- Al1 Cu2 Pt1 in I-4m2: r2SCAN unscreened plasma frequency 7.10 eV, root-mean-square Fermi velocity 8.95 ×10⁵ m/s, product of resistivity and mean free path 9.19 ×10⁻¹⁶ Ω m², ħω_p,min 6.27 eV, largest principal value of ωp 8.52 eV, ρλ product along the best axis 6.82 ×10⁻¹⁶ Ω m²
- In1 Pd4 Y5 in P4/mmm: r2SCAN unscreened plasma frequency 4.92 eV, root-mean-square Fermi velocity 6.18 ×10⁵ m/s, product of resistivity and mean free path 13.1 ×10⁻¹⁶ Ω m², ħω_p,min 4.09 eV, largest principal value of ωp 5.29 eV, ρλ product along the best axis 11.3 ×10⁻¹⁶ Ω m²
- Na3Np3PuS8 in R-3m: r2SCAN unscreened plasma frequency 0.96 eV, root-mean-square Fermi velocity 1.22 ×10⁵ m/s, product of resistivity and mean free path 77.1 ×10⁻¹⁶ Ω m², ħω_p,min 0.18 eV, largest principal value of ωp 1.16 eV, ρλ product along the best axis 52.4 ×10⁻¹⁶ Ω m²
- Al9 Co3 Y2 in C2/c: r2SCAN unscreened plasma frequency 2.86 eV, root-mean-square Fermi velocity 3.38 ×10⁵ m/s, product of resistivity and mean free path 21.8 ×10⁻¹⁶ Ω m², ħω_p,min 2.00 eV, largest principal value of ωp 3.31 eV, ρλ product along the best axis 17.1 ×10⁻¹⁶ Ω m²
- η-carbide Nb4Ni2C: r2SCAN unscreened plasma frequency 1.56 eV, root-mean-square Fermi velocity 1.11 ×10⁵ m/s, product of resistivity and mean free path 26.6 ×10⁻¹⁶ Ω m²
- Ge4 La2 Rh3 Ru1 in P-4m2: r2SCAN unscreened plasma frequency 3.28 eV, root-mean-square Fermi velocity 4.35 ×10⁵ m/s, product of resistivity and mean free path 20.8 ×10⁻¹⁶ Ω m², ħω_p,min 2.87 eV, largest principal value of ωp 3.98 eV, ρλ product along the best axis 15.5 ×10⁻¹⁶ Ω m²
- Cu1 La2 Mg1 in P4/mmm: r2SCAN unscreened plasma frequency 3.93 eV, root-mean-square Fermi velocity 3.75 ×10⁵ m/s, product of resistivity and mean free path 13.6 ×10⁻¹⁶ Ω m², ħω_p,min 3.83 eV, largest principal value of ωp 3.98 eV, ρλ product along the best axis 12.6 ×10⁻¹⁶ Ω m²
- Mg1 Pd2 Y3 in P4/mmm: r2SCAN unscreened plasma frequency 4.46 eV, root-mean-square Fermi velocity 5.07 ×10⁵ m/s, product of resistivity and mean free path 13.3 ×10⁻¹⁶ Ω m², ħω_p,min 3.60 eV, largest principal value of ωp 4.84 eV, ρλ product along the best axis 11.9 ×10⁻¹⁶ Ω m²
- Ca1 Ga4 Pt2 Y1 in Amm2: r2SCAN unscreened plasma frequency 4.66 eV, root-mean-square Fermi velocity 6.10 ×10⁵ m/s, product of resistivity and mean free path 15.0 ×10⁻¹⁶ Ω m², ħω_p,min 3.97 eV, largest principal value of ωp 5.55 eV, ρλ product along the best axis 10.7 ×10⁻¹⁶ Ω m²
- Au2 Pd3 in P21/m: r2SCAN unscreened plasma frequency 3.68 eV, root-mean-square Fermi velocity 2.69 ×10⁵ m/s, product of resistivity and mean free path 13.6 ×10⁻¹⁶ Ω m², ħω_p,min 3.38 eV, largest principal value of ωp 4.09 eV, ρλ product along the best axis 12.5 ×10⁻¹⁶ Ω m²
- Al2 Ba1 Zn6 in P4/mmm: r2SCAN unscreened plasma frequency 5.52 eV, root-mean-square Fermi velocity 8.62 ×10⁵ m/s, product of resistivity and mean free path 14.8 ×10⁻¹⁶ Ω m², ħω_p,min 3.56 eV, largest principal value of ωp 6.28 eV, ρλ product along the best axis 11.7 ×10⁻¹⁶ Ω m²
- Al2 Ni3 Si1 in Cmmm: r2SCAN unscreened plasma frequency 5.54 eV, root-mean-square Fermi velocity 6.21 ×10⁵ m/s, product of resistivity and mean free path 11.1 ×10⁻¹⁶ Ω m², ħω_p,min 4.32 eV, largest principal value of ωp 6.83 eV, ρλ product along the best axis 8.37 ×10⁻¹⁶ Ω m²
- Ca1 Ge1 Ir2 Si1 in I4mm: r2SCAN unscreened plasma frequency 4.40 eV, root-mean-square Fermi velocity 7.17 ×10⁵ m/s, product of resistivity and mean free path 18.4 ×10⁻¹⁶ Ω m², ħω_p,min 4.02 eV, largest principal value of ωp 5.08 eV, ρλ product along the best axis 14.6 ×10⁻¹⁶ Ω m²
- Cr2 Mn1 Te4 in Fd-3m: r²SCAN+rVV10 unscreened plasma frequency 0.41 eV, root-mean-square Fermi velocity 1.60 ×10⁵ m/s, product of resistivity and mean free path 514 ×10⁻¹⁶ Ω m², degree of transport spin polarisation 100 %
- Au1 Ga1 Ti1 in Immm: r2SCAN unscreened plasma frequency 2.71 eV, root-mean-square Fermi velocity 3.30 ×10⁵ m/s, product of resistivity and mean free path 24.8 ×10⁻¹⁶ Ω m², ħω_p,min 1.99 eV, largest principal value of ωp 3.58 eV, ρλ product along the best axis 15.4 ×10⁻¹⁶ Ω m²
- Bi2 Ir1 Y6 in P-62m: r²SCAN+rVV10 unscreened plasma frequency 1.86 eV, root-mean-square Fermi velocity 2.86 ×10⁵ m/s, product of resistivity and mean free path 43.5 ×10⁻¹⁶ Ω m², ħω_p,min 1.41 eV, largest principal value of ωp 2.54 eV, ρλ product along the best axis 25.8 ×10⁻¹⁶ Ω m²
- Pd5 Rh4 Si4 in I4/m: r2SCAN unscreened plasma frequency 3.32 eV, root-mean-square Fermi velocity 3.22 ×10⁵ m/s, product of resistivity and mean free path 15.7 ×10⁻¹⁶ Ω m², ħω_p,min 3.12 eV, largest principal value of ωp 3.69 eV, ρλ product along the best axis 12.4 ×10⁻¹⁶ Ω m²
- Rh3 Sc2 Sn1 in P-3m1: r2SCAN unscreened plasma frequency 3.78 eV, root-mean-square Fermi velocity 3.58 ×10⁵ m/s, product of resistivity and mean free path 14.6 ×10⁻¹⁶ Ω m², ħω_p,min 3.60 eV, largest principal value of ωp 4.11 eV, ρλ product along the best axis 11.7 ×10⁻¹⁶ Ω m²
- Al1 Au8 Hf2 in Immm: r2SCAN unscreened plasma frequency 4.43 eV, root-mean-square Fermi velocity 6.94 ×10⁵ m/s, product of resistivity and mean free path 18.3 ×10⁻¹⁶ Ω m², ħω_p,min 2.63 eV, largest principal value of ωp 5.64 eV, ρλ product along the best axis 11.8 ×10⁻¹⁶ Ω m²
- La3 Ru1 in Pnma: r2SCAN unscreened plasma frequency 1.74 eV, root-mean-square Fermi velocity 1.88 ×10⁵ m/s, product of resistivity and mean free path 33.5 ×10⁻¹⁶ Ω m², ħω_p,min 1.63 eV, largest principal value of ωp 1.84 eV, ρλ product along the best axis 29.0 ×10⁻¹⁶ Ω m²
- Cu1 Ga2 Pt1 in P-1: r2SCAN unscreened plasma frequency 5.66 eV, root-mean-square Fermi velocity 8.39 ×10⁵ m/s, product of resistivity and mean free path 13.5 ×10⁻¹⁶ Ω m², ħω_p,min 5.32 eV, largest principal value of ωp 6.09 eV, ρλ product along the best axis 12.1 ×10⁻¹⁶ Ω m²
- La3Zn3Al in C2/m: r2SCAN unscreened plasma frequency 1.94 eV, root-mean-square Fermi velocity 2.31 ×10⁵ m/s, product of resistivity and mean free path 33.1 ×10⁻¹⁶ Ω m², ħω_p,min 1.80 eV, largest principal value of ωp 2.04 eV, ρλ product along the best axis 30.0 ×10⁻¹⁶ Ω m²
- Mo3 Ru1 in Pm-3n: r2SCAN unscreened plasma frequency 5.04 eV, root-mean-square Fermi velocity 3.85 ×10⁵ m/s, product of resistivity and mean free path 7.92 ×10⁻¹⁶ Ω m²
- GaHf6N3 in P21/m: r2SCAN unscreened plasma frequency 2.53 eV, root-mean-square Fermi velocity 2.94 ×10⁵ m/s, product of resistivity and mean free path 24.0 ×10⁻¹⁶ Ω m², ħω_p,min 1.58 eV, largest principal value of ωp 3.25 eV, ρλ product along the best axis 15.5 ×10⁻¹⁶ Ω m²
- CuInTiS3 in Cmcm: r2SCAN unscreened plasma frequency 0.31 eV, root-mean-square Fermi velocity 1.98 ×10⁵ m/s, ħω_p,min 0.26 eV, largest principal value of ωp 0.38 eV, ρλ product along the best axis 826 ×10⁻¹⁶ Ω m²
- Bi2 Co1 O8 Sb1 in Cmmm: r²SCAN+U unscreened plasma frequency 2.32 eV, root-mean-square Fermi velocity 4.56 ×10⁵ m/s, product of resistivity and mean free path 43.5 ×10⁻¹⁶ Ω m², ħω_p,min 1.35 eV, largest principal value of ωp 3.20 eV, ρλ product along the best axis 22.5 ×10⁻¹⁶ Ω m²
- C2 Ga1 P1 V4 in P-6m2: r2SCAN unscreened plasma frequency 3.15 eV, root-mean-square Fermi velocity 2.92 ×10⁵ m/s, product of resistivity and mean free path 16.3 ×10⁻¹⁶ Ω m², ħω_p,min 1.92 eV, largest principal value of ωp 3.61 eV, ρλ product along the best axis 12.7 ×10⁻¹⁶ Ω m²
- Sc5CoAl4 in P4/mmm: r2SCAN unscreened plasma frequency 3.16 eV, root-mean-square Fermi velocity 4.43 ×10⁵ m/s, product of resistivity and mean free path 23.9 ×10⁻¹⁶ Ω m², ħω_p,min 2.35 eV, largest principal value of ωp 3.50 eV, ρλ product along the best axis 20.1 ×10⁻¹⁶ Ω m²
- CaLa2Y in R-3m: r2SCAN unscreened plasma frequency 1.92 eV, root-mean-square Fermi velocity 2.30 ×10⁵ m/s, product of resistivity and mean free path 33.0 ×10⁻¹⁶ Ω m², ħω_p,min 1.88 eV, largest principal value of ωp 2.01 eV, ρλ product along the best axis 32.1 ×10⁻¹⁶ Ω m²
- Ag1 Cu1 Zn2 in P4/mmm: r2SCAN unscreened plasma frequency 8.82 eV, root-mean-square Fermi velocity 13.6 ×10⁵ m/s, product of resistivity and mean free path 8.85 ×10⁻¹⁶ Ω m², ħω_p,min 8.32 eV, largest principal value of ωp 9.06 eV, ρλ product along the best axis 8.37 ×10⁻¹⁶ Ω m²
- Al4 Cu15 Zn1 in P4/mmm: r2SCAN unscreened plasma frequency 8.21 eV, root-mean-square Fermi velocity 10.5 ×10⁵ m/s, product of resistivity and mean free path 7.87 ×10⁻¹⁶ Ω m², ħω_p,min 8.02 eV, largest principal value of ωp 8.30 eV, ρλ product along the best axis 7.59 ×10⁻¹⁶ Ω m²
- As2 Cu1 Y1 in I4/mmm: r2SCAN unscreened plasma frequency 5.33 eV, root-mean-square Fermi velocity 10.9 ×10⁵ m/s, product of resistivity and mean free path 21.2 ×10⁻¹⁶ Ω m², ħω_p,min 1.20 eV, largest principal value of ωp 6.47 eV, ρλ product along the best axis 14.5 ×10⁻¹⁶ Ω m²